compound, space group, system, method, result
AlN, P63mc, "ordered alloy with Mn on 1 of 8 Al sites, wurtzite structure, neutral Al7MnN8 cell of symmetry P3m1, in shear on (10-10) along [-12-10], other stresses relaxed", r2SCAN, relative change in shear-plane spacing at 1.4% shear strain 0.1 %; relative change in shear-plane spacing at 3.5% shear strain 0.3 %; relative change in shear-plane spacing at 7% shear strain 0.6 %; relative change in shear-plane spacing at 10.5% shear strain 1.1 %; relative change in shear-plane spacing at 14% shear strain 1.6 %; relative change in shear-plane spacing at 17.5% shear strain 2.2 %
gallia, No. 12, "β-gallia-type structure, axes b < c < a, β = 104°, in shear on (001) along [010], other stresses relaxed", r2SCAN, relative change in shear-plane spacing at 1.4% shear strain 0.0 %; relative change in shear-plane spacing at 3.5% shear strain 0.0 %; relative change in shear-plane spacing at 7% shear strain -0.1 %; relative change in shear-plane spacing at 8.8% shear strain -0.2 %; relative change in shear-plane spacing at 9.4% shear strain -0.2 %; relative change in shear-plane spacing at 10.5% shear strain -0.2 %
silicon, No. 227, "ordered alloy with Ge substituting for 1 of 16 Si atoms, neutral Si15Ge cell of symmetry F-43m, in shear on (111) along [11-2], other stresses relaxed", r2SCAN, relative change in shear-plane spacing at 21% shear strain 0.1 %; relative change in shear-plane spacing at 24.5% shear strain 0.0 %; relative change in shear-plane spacing at 28% shear strain -0.3 %; relative change in shear-plane spacing at 31.5% shear strain -0.6 %; relative change in shear-plane spacing at 33.2% shear strain -0.8 %; relative change in shear-plane spacing at 34.1% shear strain -0.9 %
WSi2, I4/mmm, "C11b structure, under a constant hydrostatic pressure of 4 GPa, in shear on (110) along [1-11], other stresses relaxed, stress and strain counted from the hydrostatic state", r2SCAN, relative change in shear-plane spacing at 1.4% shear strain 0.0 %; relative change in shear-plane spacing at 3.5% shear strain 0.1 %; relative change in shear-plane spacing at 7% shear strain 0.4 %; relative change in shear-plane spacing at 10.5% shear strain 0.8 %; relative change in shear-plane spacing at 14% shear strain 1.4 %; relative change in shear-plane spacing at 17.5% shear strain 2.2 %